Computed values

[GGA-PBEsol] Fe6Co2N (I4/mmm, no. 139) (remark: without LO-TO splitting): maximum zone-center phonon frequency (no LO-TO splitting) = 727 cm^-1